DFT results

Calculations on AlIn3BP5 (Cm) with SevenNet-0 (machine-learned potential) yield a formation energy per atom of -0.18 eV atom⁻¹.
Calculations on a neutral C monovacancy (V$_{C}$) (site 7 of 8) in HfSi$_{7}$C$_{8}$ (Pm) (32-atom host supercell) with DFT (PBEsol) (remark: doubtful: the moment doesn't fit the electron count, so bands are partly filled on this k-mesh) yield a total magnetization of the cell of 0.618 μB and a maximum site-projected spin moment of 0.033 μB.
With PET-OMat-S (machine-learned potential), we obtain for Hg substituting for Al (next to 8 Al and 4 Ta) in TaNbAl6 (P4/mmm) (1 in 24) a substitution energy E$_{sub}$ of 1.52 eV.
Calculations on ordered TiSi$_{0.5}$Ge$_{1.5}$ (P2/c) with PET-MAD-S 1.6 (machine-learned potential) yield a formation energy per atom of -0.42 eV atom⁻¹.
With DFT (PBE), we obtain for ZrGeTe$_{4}$(110) (Cmc2$_{1}$) (11.6 Å slab) an electron affinity of 4.26 eV.
With HSE06@PBE, we obtain for a neutral Si antisite on the Zr site (Si$_{Zr}$) in reidite (ZrSiO$_{4}$) (I4$_{1}$/a) (24-atom host supercell) a calculated largest eigenvalue gap in the neighborhood of the Fermi level of 4.902 eV and a calculated HOMO-LUMO energy gap ΔE$_{HL}$ of 4.902 eV. Measurements on undoped ZrSiO4 (phase not stated) find a band gap of 6.5 eV (approximate).
Calculations on wurtzite InN(10-10) (P6$_{3}$mc) (12.3 Å slab) with DFT (PBE) (remark: doubtful: it includes the strain energy of another functional's geometry) yield a specific surface energy of 1.29 J/m2.
Calculations on NbSeBr(001) (F-43m) (10.3 Å slab) with PET-OMat-S (machine-learned potential) yield a specific surface energy of 0.14 J/m2.
With r2SCAN meta-GGA, we obtain for Sn substituting for Ge (next to 3 S) in Ge2SSe (Pmn21) (1 in 16) (remark: doubtful: it includes the strain energy of another functional's geometry) a substitution energy E$_{sub}$ of -0.51 eV.
Calculations on a thin (001)-oriented layer of FeS$_{2}$ (thickness of about 8 Å, with substitution of the outermost S by Te) with DFT (PBE) yield an electron affinity of 4.03 eV.
With DFT (PBEsol), we obtain for neutral interstitial H (H$_{i}$) in m-HfO$_{2}$ (24-atom host supercell, O-rich regime) a defect formation energy of 2.19 eV.
With rev-vdW-DF2, we obtain for WMo$_{3}$Te$_{2}$S$_{6}$ (Pm) a Te–neighbour distance averaged over the 3 closest atoms of 2.723 Å and a S–neighbour distance averaged over the 3 closest atoms of 2.418 Å.
Calculations on Ga$_{2}$Al$_{2}$SbAs$_{3}$ (Fmm2) with HSE06@PBE yield a calculated band gap E$_{g}$ of 1.14 eV.
Calculations on a neutral S antisite on the Se site (S$_{Se}$) (site 5 of 7) in TaPt$_{3}$SSe$_{7}$ (P3m1) (36-atom host supercell) with PBE+D3(BJ) yield a mean outward NN displacement Δr around the defect of -0.282 Å and a max. displacement of host atoms of 0.311 Å.
Calculations on Ga$_{6}$P$_{5}$As(100) (C2) (11.8 Å slab) with DFT (PBE) yield an electron affinity of 4.13 eV.
Calculations on an ultrathin sheet of AlOCl (Pmmn) (2-layer slab) with PBE+D3(BJ) yield an IP of 7.87 eV.
With SevenNet-0 (machine-learned potential), we obtain for CuS$_{2}$(100) (Pnnm) (9.4 Å slab) a specific surface energy of 0.33 J/m2.
Calculations on Rb$_{4}$B$_{4}$Se$_{5}$S$_{7}$ (P1) with DFT (PBEsol) yield a volume per atom of 24.1 Å³/atom.
Calculations on rutile VO$_{2}$(100) (6.8 Å slab) with DFT (PBEsol) (remark: doubtful: differences from other cells or methods may come from unequal k-meshes, smearings or other settings) yield a maximum site-projected spin moment of 1.126 μB.
Calculations on N substituting for O (next to 2 Ti) in Ba2TiNbO6 (Cmmm) (1 in 18) with DFT (PBEsol) yield a substitution energy E$_{sub}$ of 3.37 eV.
With SevenNet-0 (machine-learned potential), we obtain for a neutral O monovacancy (V$_{O}$) (next to 2 Hf) in ordered Hf$_{0.75}$Zr$_{0.25}$O$_{2}$ (I-42m) (24-atom simulation cell, with respect to the elemental phases) a defect formation energy of 6.65 eV.
Calculations on tetragonal CrB (I41/amd) with r2SCAN meta-GGA yield a formation energy per atom of -0.40 eV atom⁻¹. In experiments on CrB (Cmcm), the formation enthalpy is -75.3 kJ/mol (298.15 K).
With DFT (PBE), we obtain for ZnHgSeTe(11-20) (R3m) (4.4 Å slab) a specific surface energy of 0.06 J/m2.
With DFT (PBE), we obtain for HfTiGeSi$_{3}$(100) (C2) (8.6 Å slab) a DOS near E$_{F}$ (about ±0.2 eV) of 0.464 states/eV per atom.
Calculations on ordered SnS$_{0.5}$Te$_{0.5}$(11-20) (R-3m) (6.4 Å slab) with HSE06 hybrid DFT (remark: doubtful: the step to a band edge, which was taken from another method's bands, may not hold here) yield a workfunction of 4.40 eV.
Calculations on a Nb dopant on a Mo site (Nb$_{Mo}$) in a sheet of ordered W$_{0.5}$Mo$_{0.5}$O$_{2}$ (1 of 6 replaced) with DFT (PBEsol) yield a lattice parameter a of 2.818 Å, a lattice parameter b of 4.882 Å, an out-of-plane distance between the outermost atoms of 2.433 Å, a doped-site bond distance d$_{avg}$, averaged over the 6 nearest neighbours of 2.069 Å and a relative variation of the area per atom of 1.100 %.
Calculations on an ultrathin sheet of 3R-Nb$_{2}$CS$_{2}$ (1-layer) with PBE+D3(BJ) yield a nearest-neighbor distance averaged over all atoms of 2.329 Å, an out-of-plane distance between the outermost atoms of 5.660 Å and a lattice parameter a of 3.248 Å.
Calculations on HfZrCN (P4/mmm) with PET-OMat-S (machine-learned potential) yield a second-order elastic constant C$_{44}$ of 148.5 GPa.
With TPSS, we obtain for ordered PbS$_{0.5}$Se$_{0.5}$(11-20) (P3m1) (10.4 Å slab) an IP of 4.41 eV.
With DFT (PBE), we obtain for MnP-type NiGe(100) (5.3 Å slab) (remark: doubtful) a DOS near E$_{F}$ (about ±0.2 eV) of 0.656 states/eV per atom.
Calculations on a neutral Te vacancy (site 7 of 7) in WMo3SeTe7 (P3m1) (36-atom cell, from the pure elements) with rVV10 yield a defect formation energy of 2.43 eV.
Calculations on a neutral Ge monovacancy (V$_{Ge}$) (next to 1 Ge and 3 Si) in ordered Si$_{0.5}$Ge$_{0.5}$ (P3m1) (32-atom host supercell) with DFT (PBE) (remark: doubtful) yield a total magnetization of the cell of 0.333 μB and a maximum site-projected spin moment of 0.027 μB.